Computed values

r²SCAN+D3(BJ) run on β-HgS (space group F-43m) finished: energy of formation = -0.24 eV per atom [experiment: formation enthalpy = -53.6 kJ/mol (metacinnabar, 298 K)]